First-principles data

Compound	Symmetry	Case	Method	M_tot per cell [μ_B]	Largest atomic spin magnetic moment [μ_B]
BaMn2Sb2	I4/mmm	H_i×, 25-atom supercell	r2SCAN+rVV10	1	4.156